First-principles data

At the strained cells' levels (r²SCAN, without spin-orbit coupling) level, monoclinic Ga2S3 (Cc) shows a CBM deformation potential E_def of 4.7 eV.